First-principles data

According to PET-OMat-S (machine-learned potential), AlPtPd2 (P4/mmm) has a C44 of 87.38 GPa, a Hill-averaged Poisson ratio of 0.350, a polycrystalline P-wave velocity of 4.590 km s⁻¹, a polycrystalline transverse sound velocity of 2.202 km s⁻¹ and a θD from the mean sound velocity of 299.9 K.
According to PET-MAD-S 1.6 (machine-learned potential), BaInAs (P3m1) has a C44 of 31.39 GPa, a Hill-averaged Poisson ratio of 0.253, a polycrystalline P-wave velocity of 3.499 km s⁻¹, a polycrystalline transverse sound velocity of 2.011 km s⁻¹ and a θD from the mean sound velocity of 207.9 K.
At the rVV10 level, Sn2Sb2STe4 (P-3m1) shows a C44 of 30.49 GPa and a Hill-averaged Poisson ratio of 0.252.
At the HSE06 level, CdSrF4 (I4_1/a) shows a C44 of 14.50 GPa.
At the PBEsol level, AuScTe2 (R-3m) shows a C44 of 3.18 GPa and a Hill-averaged Poisson ratio of 0.394.
At the SevenNet-0 (machine-learned potential) level, Ga2MgTe4 (I-4) shows a C44 of 14.90 GPa, a Hill-averaged Poisson ratio of 0.298, a polycrystalline P-wave velocity of 2.713 km s⁻¹, a polycrystalline transverse sound velocity of 1.456 km s⁻¹ and a θD from the mean sound velocity of 150.7 K.
At the PBEsol level, CdZn4O5 (R3m) shows a C44 of 23.75 GPa, a Hill-averaged Poisson ratio of 0.388, a polycrystalline P-wave velocity of 5.402 km s⁻¹, a polycrystalline transverse sound velocity of 2.308 km s⁻¹ and a θD from the mean sound velocity of 334.4 K.
According to PBEsol, CdCsSb (P6_3/mmc) has a C44 of 10.25 GPa, a Hill-averaged Poisson ratio of 0.243, a polycrystalline P-wave velocity of 2.836 km s⁻¹, a polycrystalline transverse sound velocity of 1.652 km s⁻¹ and a θD from the mean sound velocity of 160.6 K.